Calculated properties

optB88-vdW on rev-vdW-DF2 geometries gives an ordered monolayer of the phosphonic acid C12H24F3O3P (R-PO(OH)2 → RPO3H* + H*, R = 12,12,12-trifluorododecyl, H* on a surface anion) on unfunctionalized Cu2O(111) (Γ = 2.15 molecules nm⁻², 2/cell) (remark: not checked against measurements; a non-stoichiometric surface may be more stable; a proton has passed between the heads, so the equation gives their average form; includes a rearrangement of the surface) a ΔE_rxn per molecule (vs uncoated surface + gas, negative if favourable) of -3.64 eV.
LAK + Boltzmann transport with a constant relaxation time predicts that SrSn3 (R-3m) (r2SCAN structure) (remark: the same calculation in r2SCAN missed its lab check on Hall coefficients for a constant mean free path) has an initial slope dρ_H/dB of the ordinary Hall resistivity for B ∥ a at 295 K (negative if electron-like) of 9.00 ×10⁻¹⁰ m³/C, a low-field ordinary Hall coefficient R_H at 295 K for B ∥ c of 5.57 ×10⁻¹⁰ m³/C and a direction-averaged ordinary low-field Hall coefficient R_H at 295 K (negative for electrons) of 7.86 ×10⁻¹⁰ m³/C.
transition-state theory on r²SCAN+rVV10 gives tricarbonyl(trimethylenemethane)ruthenium adsorbed on a full inhibitor layer of butylphosphonic acid (bound by BuPO3H2 + H* → PC4H10O3* + H2; 5.1 per nm²) on Si(100)-(2×1), with one H on each dimer atom (1.18 nm² cell, gas at 10 Pa) (remark: not checked against measurements; with estimated vibrations) a log10(equilibrium coverage) of the molecularly adsorbed species at 250 °C, as a fraction of sites and with reactions neglected of -9.0.
rev-vdW-DF2//r²SCAN+rVV10 gives the reaction NH3(g) → N(surface) + 3/2 H2(g) on N-covered Cu(100) at a coverage of 1.0 N atoms/nm², starting from the clean surface (1.01 nm² slab cell) (remark: r2SCAN+rVV10 missed its lab check) an integral reaction energy at this coverage, averaged from zero coverage of 1.33 eV.
optB88-vdW//r²SCAN+rVV10 gives tricarbonyl(cycloheptatriene)molybdenum adsorbed on a full inhibitor layer of butanal (bound by butanal → C4H7O* + ½ H2; 5.9 per nm²), less one molecule per cell, on Mo(110) (clean surface) (in-plane cell area 1.54 nm²) (remark: not checked against measurements) an adsorption energy for molecular (undissociated) adsorption, negative if favorable of -0.80 eV.
transition-state theory on ωB97M-V//r²SCAN+rVV10 predicts that the reaction Mo(CO)6 → Mo(CO)5* + CO at a full inhibitor layer of 2,2,6,6-tetramethyl-3,5-heptanedione (enol) (bound by Hthd + OH* → C11H19O2* + H2O; 1.8 per nm²), less one molecule per cell, on OH-terminated amorphous Al2O3 (7.2 OH nm⁻²) (10 Pa gas pressure, 1.11 nm² cell) (remark: not checked against measurements; one patch of a glass that a learned potential made; the slab has a lower form; with estimated vibrations) has an Arrhenius parameter E_a for the rate constant from the adsorbed state at 250 °C of 1.21 eV, a lg(k/s⁻¹) for the reaction starting from the adsorbed state, 250 °C of 0.1, a log10(k_rev/s⁻¹) at 250 °C of 4.7 and a log10 of the reactive sticking probability at 250 °C of -9.7.
r²SCAN+rVV10 gives the band of the skeletal bend at Hf bonded to F and six O (mixed with the W-O stretch of O bonded to three Hf and W; the highest in wavenumber of 4 such; one mode per cell) at the reacting site after the step O-H* + WF6 → O-WF5* + HF on hydroxylated monoclinic HfO2(-111) with terminal and bridging OH densities of 2.3 and 2.3 nm⁻² respectively (1.3 nm² per periodic cell) (remark: such values missed their lab check in r2SCAN+rVV10; the product may have lower forms) a harmonic vibrational frequency of 621 cm-1 and a ν̃_harm with H replaced by ²H of 621 cm-1.
LAK on r²SCAN geometries predicts that an O atom (of a hydroxyl; neighbours Zn at 1.98 Å (which has 5 O), Ga at 2.02 Å (5 O); H at 0.964 Å; 0.96 Å from the defect) at interstitial H (charge -1; as a hydroxyl; nearest metals Zn at 2.5 Å, Ga at 2.5 Å, In at 2.6 Å, Zn at 2.6 Å and Zn at 2.9 Å) in amorphous In-Ga-Zn-O (In:Ga:Zn = 1:3:6) (remark: such values missed their lab check; a learned potential made the glass; metals trap two of the electrons, and in HSE06 such forms are almost never as stable as charge +1; includes a lasting rearrangement of the glass; the sign means little, as η is near 1) has a ¹⁷O quadrupolar coupling constant C_Q of -7.21 MHz and a η_Q of 0.91.
hybrid DFT (HSE06) predicts that a W_Nb center in B-Nb2O5 (#15) (remark: a lower state may be missing) has a luminescence band width at 300 K for capture of a hole by the defect with charge 0 of 0.69 eV.
ωB97M-V//r²SCAN+rVV10 gives the reaction Ru(tmm)(CO)3 → Ru(tmm)(CO)2* + CO (Ru(tmm)(CO)3 = tricarbonyl(trimethylenemethane)ruthenium) on α-cristobalite SiO2(101) with 4.9 Si-H per nm² (1.63 nm² cell) (remark: not checked against measurements) an E(separated products) − E(separated reactants) of 0.94 eV.
CCSD(T)//ωB97X-D3(BJ) predicts that gaseous CHFBr (name: bromofluoromethyl radical) has an ionization energy (adiabatic) of 8.30 eV.
harmonic transition-state theory on rev-vdW-DF2 gives the reaction Cu(hfac)(vtms)* → Cu(CF3C(O)CC(CF3)O)(vtms)* + H* on Al-terminated θ-CuAl2(001) precovered with 5.5 CH3 per nm² (1.83 nm² cell, hfac: hexafluoroacetylacetonate, vtms: vinyltrimethylsilane, SiC5H12) (remark: this method missed its lab check on clean surfaces' barriers; the surface itself rearranges; the layer rearranges into a higher form than its reference, and a lower one may exist; it may split as it lands; may be too fast, as any rise to the separated fragments isn't counted) a log10 of the forward rate constant in s⁻¹ at 200 °C of -6.8, a log10 of the forward rate constant in s⁻¹ at 300 °C of -3.2 and a log10 of the forward rate constant in s⁻¹ at 400 °C of -0.7.
DFT (r2SCAN) predicts that F on C's site in C (Fd-3m) (net spin 1 μB at charge +2 and 0 μB at charge +1) (remark: may be a broken-symmetry spin state; one charge would lose its carrier to a band; such barriers missed their lab check, and real ones can be far lower) has a hole capture barrier from Marcus theory (initial charge state +1) of 0.26 eV.
RPBE//rev-vdW-DF2 predicts that the (011) face of orthorhombic ZrSi2 (#63) (outer planes as cut: Si/Zr/Si2/Zr at depths of 0.0/0.2/0.7/1.2 Å, axes: 3.7 × 14.8 × 3.7 Å) (remark: not checked against measurements; the surface reconstructs far from this termination) has a WF of 3.6 eV. Experiment gives ZrSi2 (Cmcm) a work function of 3.8 eV (298 K).
RPBE//rev-vdW-DF2 predicts that the reaction Ru(tmm)* → Ru(CH2C(CH)CH2)* + H* on Ru(0001) (tmm: trimethylenemethane) has an intrinsic activation energy of the surface step, from the adsorbed reactant of 0.38 eV.
DFT (PBEsol) predicts that S migration along the fcc Rh Σ11 (113)[1-10] symmetric tilt GB (remark: the same calculation in r2SCAN missed its lab check) has a vacancy-mediated migration barrier of substitutional S on Rh sites along [1-10], as an S–vacancy pair of 1.34 eV, a vacancy-mediated migration barrier of substitutional S on Rh sites along [33-2], as an S–vacancy pair of 1.69 eV, a migration energy of the S interstitial or interstitialcy along [1-10] of 2.05 eV and a migration energy of the S interstitial or interstitialcy along [33-2] of 2.39 eV.
DFT-LDA gives w-Al0.67Sc0.33N:(Ti,C) with Ti substituting 4.17% of cations and C substituting 4.17% of anions (σ = 0, single SQS configuration, Al30Sc16Ti2C2N46) (remark: not checked against measurements) a lattice constant a of 3.270 Å and a cell parameter c of 4.875 Å.
DD-RSH-CAM predicts that a Zr_Ge center in rutile GeO2 (#136) (remark: less sure for a partly filled d or f shell; the host's gap may be too wide) has a (0/+) thermodynamic transition level above the valence band edge of 0.90 eV and a donor ionization energy (0/+) of 4.34 eV.
r²SCAN+rVV10//rev-vdW-DF2 predicts that adsorbed SiH3I on Ni–Si-terminated NiSi(010) (lattice constants ordered b < a < c) (remark: the same calculation in rev-vdW-DF2 missed its lab check; some starts fell apart, so it may be short-lived) has a binding energy to the surface (negative if bound) of -1.37 eV and a ΔE_form with SiH4, HI and H2 gases as the energy reference of -2.06 eV.
ωB97X-D3(BJ) gives the gas-phase reaction Mo(CO)5 + Si(NH2)(OSiH3)3 → MoH(NHSi(OSiH3)3)(CO)5 (second reactant: a molecular model of an amino group on oxide; surface modeled: silicon oxynitride) a Hirshfeld partial charge on the Mo atom of the first reactant of 0.27 e, a length of the hydrogen–nitrogen bond that reacts in the second reactant of 1.01 Å and a H–N Mayer bond order in the second reactant (reacting bond) of 0.93.
DFT (PBEsol) predicts that a La_Zn center in rhombohedral ZnInGaO4 (#160) (ordered host, defect in charge state +1) (remark: its small supercell probably lowers the symmetry) has an on-site IFC of La (softest axis) of 13.7 eV/Å², an intermediate principal value of the onsite force-constant tensor Φ_ii of the lanthanum atom of 13.7 eV/Å² and an on-site spring constant k_max of lanthanum in the direction of greatest stiffness of 21.1 eV/Å².
DFT (r2SCAN) gives tetragonal Na3Hg2 (#136) (relaxed using the r2SCAN functional) a (ρ₀λ)_a, constant mean free path of 35.1 ×10⁻¹⁶ Ω m², a ρ₀λ product along c (constant mean free path approximation) of 17.4 ×10⁻¹⁶ Ω m² and a ρλ product (constant mean free path, from the direction-averaged conductivity) of 26.2 ×10⁻¹⁶ Ω m².
unimolecular rate theory on PBE0-D3(BJ) gives gaseous CH3CH2NHCH3 (p = 10 Pa, p(N2) = 100 Pa) (remark: the same calculation in ωB97M-V missed its lab check on main-group rates) an upper bound on the total one-step unimolecular decomposition rate constant, as log10(k/s⁻¹), at 100 °C of -24.8, an upper bound on the total one-step unimolecular decomposition rate constant, as log10(k/s⁻¹), at 200 °C of -16.7, an upper bound on the total one-step unimolecular decomposition rate constant, as log10(k/s⁻¹), at 300 °C of -10.9, an upper bound on the total one-step unimolecular decomposition rate constant, as log10(k/s⁻¹), at 400 °C of -6.4 and a T at which k_uni,max = 0.01 s⁻¹ (upper bound, all one-step unimolecular decomposition channels) of 540 °C.
r²SCAN ΔSCF on r²SCAN+rVV10 geometries gives a Si atom (in SiH2; bonded to 2 H, and to Co and 2 Si of the surface) of reacted SiH2I2 (split into SiH2 (on Co and Si) and 2 × I (on Co and Si)) on bare CoSi2(111), ending in a Si-Co-Si trilayer (coverage 0.91 per nm²) (remark: its lab check passed, but had no case like this; other products may be lower) an E_B(Si 2p3/2) (E_F = 0, calibrated to one experimental line) of 99.42 eV, a Si 2p3/2 BE shift from the substrate signal of 0.03 eV, a ΔBE_initial(Si 2p3/2) vs. substrate peak of -0.09 eV and a final-state contribution to the Si 2p3/2 core-level shift relative to the substrate peak of 0.12 eV.
HISS gives interstitial H next to interstitial O in β-Si3N4 (P63/m) (net spin 1 μB at charge 0 and 0 μB at charge -1, in a metastable form at charge 0) (remark: one charge is never the lowest (negative U); such values missed their lab check) a 0 K emission peak width (FWHM) for capture of a CBM electron by the 0 charge state of 0.59 eV.
DFT (r2SCAN) predicts that vacancy-assisted diffusion of substitutional Sc on Ga sites in beta-Ga2O3 (#12) (path: the lowest for long-range travel along one line, charge -3) (remark: depends on the cell's size; a rival form or path lies close; not checked against measurements) has a minimum eigenvalue of ΔP_ij = P_ij(saddle) − ⟨P_ij(ground state)⟩, averaged over orientations, P being the elastic dipole tensor (positive for expansion) of -3.7 eV, a middle eigenvalue of ΔP = P_saddle − ⟨P_ground state⟩, with ⟨ ⟩ the average over orientations (positive for lattice expansion) of 3.3 eV and a maximum eigenvalue of the elastic dipole difference P_saddle − ⟨P_gs⟩, with ⟨ ⟩ the average over orientations (positive = expansive) of 17.9 eV.
r²SCAN + spin-orbit coupling + Boltzmann transport with a constant relaxation time gives HfVP (Pnma) (r2SCAN structure, axes b < a < c) (remark: the same calculation in r2SCAN missed its lab check on Hall coefficients for a constant mean free path; a component's sign depends on the scattering that is assumed) an initial slope dρ_H/dB of the ordinary Hall resistivity for B ∥ a at 295 K (negative if electron-like) of 1.64 ×10⁻¹⁰ m³/C, an ordinary Hall coefficient R_0 at 295 K in a weak field parallel to b (negative for electron-like carriers) of -4.67 ×10⁻¹⁰ m³/C, a low-field ordinary Hall coefficient R_H at 295 K for B ∥ c of -4.46 ×10⁻¹⁰ m³/C and a direction-averaged ordinary low-field Hall coefficient R_H at 295 K (negative for electrons) of -2.49 ×10⁻¹⁰ m³/C.
DFT (r2SCAN) gives an O atom (bonded to 4 In; 3.59 Å from the defect) at interstitial H (charge +1; as a hydroxyl; nearest metals In at 2.6 Å, In at 2.6 Å, In at 2.7 Å, In at 2.8 Å and In at 2.8 Å) in amorphous oxide of In and Zn in the atomic ratio 1:1 (remark: such values missed their lab check; a learned potential made the glass; includes a lasting rearrangement of the glass) a ¹⁷O quadrupolar coupling constant C_Q of -1.31 MHz and a η_Q of 0.46.
hybrid DFT (HSE06) gives tetragonal BaRh2P2 (#139) (relaxed using the r2SCAN functional) a ⟨v_F⟩ of 6.20 ×10⁵ m/s.
DFT (r2SCAN) predicts that an isolated 0.74 nm thick (111) slab of cubic NiAl (#221) (9 atomic layers, Al-terminated on both sides, ordered O adlayer of 7.1 atoms/nm² on the top surface, T = 300 K, transport along [10-1]) (remark: not checked against measurements) has a width-normalized ballistic conductance at ΔE_F = -0.2 eV of 5.45 G₀/nm, a width-normalized ballistic conductance at ΔE_F = -0.1 eV of 4.61 G₀/nm, a width-normalized ballistic conductance at ΔE_F = +0.1 eV of 5.93 G₀/nm and a width-normalized ballistic conductance at ΔE_F = +0.2 eV of 6.87 G₀/nm.
r²SCAN on r²SCAN+rVV10 geometries gives the reaction Si-N + NH3 → Si-NH2 + H-N of one molecule with one Si-N bond in silicon-rich hydrogenated amorphous silicon nitride (SiN:H) with 13% H (modelled as Si52N56H16) (at one 1.71 Å bond picked as typical, with the attacked Si bonded to 1 H and 3 N, and the leaving N to 3 Si at angles of 115° and 118° to the bond) (remark: barely checked against measurements; the glass is a bond-switching model; probably about 0.2 eV too low, to judge by coupled cluster on molecules; the attacked bond doesn't fully break; includes a lasting rearrangement of the glass) a transition-state energy relative to the gas-phase molecule and pristine glass of 3.36 eV.
HSE06 on r²SCAN geometries gives an O atom (bonded to 3 In and 1 Ga; to 2 In and 1 Ga without the defect; 3.31 Å from the defect) at an O vacancy (charge 0; the missing O was bonded to 2 In and 1 Ga; nearest metals Ga at 1.5 Å, In at 1.7 Å, In at 2.7 Å, Ga at 3.1 Å and Ga at 3.2 Å) in amorphous oxide of In and Ga in the atomic ratio 1:1 (remark: such values missed their lab check; a learned potential made the glass) a ¹⁷O quadrupolar coupling constant C_Q of 4.38 MHz.